First-principles data

Cu2 S2 Se2 Si1 Zn1 [No. 5], phosphorus atom occupying a silicon lattice site; r²SCAN with HSE06 band edges; FWHM at room temperature of the luminescence from hole capture by a centre of charge 0: 0.34 eV
calcite-type scandium borate, silicon atom occupying a boron lattice site; r²SCAN with HSE06 band edges; FWHM at room temperature of the luminescence from hole capture by a centre of charge 0: 0.86 eV
CdSe [P63mc], Se on Cd's site, site 2a at 0 0 0; r²SCAN+rVV10 with HSE06 band edges (remark: further charges may be stable); full width at half maximum of the emission band at room temperature for electron capture at charge +1: 0.40 eV
N6 Sr5 Ti2 [No. 15], sulfur atom occupying a nitrogen lattice site, site 8f at 0.21 0.1 0.43; r²SCAN with HSE06 band edges (remark: further charges may be stable); FWHM at room temperature of the luminescence from hole capture by a centre of charge 0: 0.45 eV
ordered Hf0.5Zr0.5O2 [No. 65], lanthanum atom occupying a zirconium lattice site; r²SCAN with HSE06 band edges (remark: further charges may be stable); full width at half maximum of the emission band at room temperature for electron capture at charge 0: 0.70 eV
Cs1 K1 S3 Zr1 [No. 15], chromium atom occupying a zirconium lattice site; r²SCAN+rVV10 with HSE06 band edges (remark: further charges may be stable); FWHM at room temperature of the luminescence from hole capture by a centre of charge -1: 0.46 eV
orthorhombic germanium monosulfide [No. 62], gallium atom occupying a germanium lattice site; r²SCAN+rVV10 with HSE06 band edges; full width at half maximum of the emission band at room temperature for electron capture at charge 0: 0.30 eV
Ga1 O5 Sr1 Ta1 [No. 15], tantalum-on-gallium antisite; r²SCAN with HSE06 band edges (remark: further charges may be stable); FWHM at room temperature of the luminescence from hole capture by a centre of charge +1: 0.78 eV
InAsS4 [I-4], S vacancy; r²SCAN+rVV10 with HSE06 band edges; FWHM at room temperature of the luminescence from hole capture by a centre of charge -1: 0.42 eV
double perovskite Ba2MgMoO6, oxygen-site vacancy; r²SCAN with HSE06 band edges (remark: further charges may be stable); FWHM at room temperature of the luminescence from hole capture by a centre of charge +1: 0.64 eV
KNaTe [Pnma], Sb on Te's site; r²SCAN+rVV10 with HSE06 band edges; FWHM at room temperature of the luminescence from hole capture by a centre of charge -1: 0.35 eV
B1 Ga7 N8 [No. 8], nitrogen-on-gallium antisite, site 4b at 0.27 0.25 0.51; HSE06 (remark: further charges may be stable); full width at half maximum of the emission band at room temperature for electron capture at charge +1: 0.57 eV
cubic ceria, oxygen-site vacancy; DD-RSH-CAM (remark: further charges may be stable); FWHM at room temperature of the luminescence from hole capture by a centre of charge +1: 0.69 eV
epsilon-molybdenum trioxide, fluorine atom occupying an oxygen lattice site, site 2e at 0.6 0.25 0.18; r²SCAN+rVV10 with HSE06 band edges (remark: further charges may be stable); FWHM at room temperature of the luminescence from hole capture by a centre of charge 0: 0.53 eV
O6 Pt3 Zn1 [No. 65], oxygen-site vacancy, site 8p at 0.21 0.37 0; r²SCAN with HSE06 band edges (remark: further charges may be stable); full width at half maximum of the emission band at room temperature for electron capture at charge 0: 0.25 eV
B-tantalum pentoxide, ruthenium atom occupying a tantalum lattice site; HSE06; full width at half maximum of the emission band at room temperature for electron capture at charge 0: 0.65 eV